First-principles data

With rev-vdW-DF2//r2SCAN+rVV10, we obtain for TiCl4 adsorbed on a full inhibitor layer of acetic acid (bound by AcOH + OH* → C2H3O2* + H2O; 3.4 per nm²), less one molecule per cell, on a-SiO₂ (4.1 OH/nm²) (simulation cell cross-section 1.45 nm²) (remark: not checked against measurements; one patch of a glass that a learned potential made; the slab has a lower form) a molecular adsorption energy (negative if bound) of -0.67 eV. Calculations on Te-alloyed polar Pca2₁ ZrO₂ with Te on 6.25% of cation sites (zero pressure, one Zr₃₀Te₂O₆₄ SQS) with r2SCAN+rVV10 (remark: not checked against measurements) yield a lattice constant a of 5.295 Å, a lattice constant b of 5.076 Å and a lattice constant c of 5.093 Å. Calculations on the reaction O-[C5H13O2Si]* + MoO2Cl2 → O-MoOCl2(O[C5H13O2Si])* at a full inhibitor layer of trimethoxy(propyl)silane (bound by Si(nPr)(OMe)3 + H* → SiC5H13O2* + CH4O; 2.0 per nm²) on a-TiO₂ (4.1 OH/nm²) (surface cell area 1.46 nm², p = 10 Pa) with transition-state theory on rev-vdW-DF2//r2SCAN+rVV10 (remark: not checked against measurements; an unconfirmed saddle; one patch of a glass that a learned potential made; with estimated vibrations) yield a log10 of the rate constant of the reaction from the adsorbed state in s⁻¹ (400 °C) of -1.1. Calculations on CO adsorbed on amorphous Al2O3 with 7.2 OH per nm² (coverage 0.90 per nm², intact) with ωB97M-V//r2SCAN+rVV10 (remark: not checked against measurements; one small patch, and a learned potential made the glass; the surface is metastable, as it has a lower form) yield an adsorption energy (negative if bound) of -0.33 eV. With optB88-vdW//r2SCAN+rVV10, we obtain for the reaction HfCl4 → HfCl3* + Cl* on Ru(0001) slab carrying a complete H adlayer in the fcc hollows (simulation cell cross-section 1.01 nm²) (remark: r2SCAN+rVV10 missed its lab check on barriers) an activation barrier (from the adsorbed state) of 1.12 eV and a transition-state energy (relative to the separated reactants) of 0.58 eV. With HISS, we obtain for interstitial F in non-crystalline Ga₂O₃ (fluoride site at q = -1, F–Ga bond lengths 1.95 and 2.00 Å, Fermi level at the CBM, referenced to ½F₂) (remark: a learned potential made the glass; not checked against measurements; one site in one model; includes a lasting rearrangement of the glass) a formation energy (charge -1) of -4.17 eV. With r2SCAN, we obtain for O trapped at a vacancy of Pt in PtAl2 (space group Fm-3m) (O next to 3 Al) (remark: rough, from a coarse k-mesh) a relaxation volume of 0.2 Å³. Calculations on an O atom (bonded to 1 In, 1 Ga and 1 Zn; 3.71 Å from the defect) at an O vacancy (charge +2; the missing O was bonded to 2 In and 1 Ga; nearest metals Ga at 1.7 Å, In at 2.5 Å, In at 2.7 Å, Zn at 3.1 Å and In at 3.4 Å) in reduced-density amorphous InGaZnO₄ (ρ = 4.75 g cm⁻³) with r2SCAN (remark: not checked against measurements; a learned potential made the glass; without the cell's charged background, about 0.2 eV higher per unit of positive charge; with the core hole its sign may differ) yield an initial-state O 1s binding-energy shift (relative to its element's mean in the defect-free film) of 0.12 eV and an initial-state O 1s binding-energy shift (relative to the same atom without the defect) of -0.14 eV.